DFT results

| formula | space group | functional | E$_{form}$ [eV atom⁻¹] |
|---|---|---|---|
| Au1 Ni1 Sr4 | P4/mmm | HSE06 | -0.16 |